{"formula": "Pt4S2Se3Te3", "case": "Bi substituting for Te (site 1 of 3) in a sheet, 1 in 6", "xc": "PET-OMAD-S (machine-learned potential)", "remark": "doubtful: it includes the strain energy of another functional's geometry", "substitution energy [eV]": 0.0}
{"formula": "rhombohedral ordered SrMg0.5Zn0.5", "sg": "R3m", "case": "Ca_Mg center, 1-in-7 replacement", "xc": "rev-vdW-DF2", "remark": "doubtful: it includes the strain energy of another functional's geometry", "substitution energy [eV]": 0.7}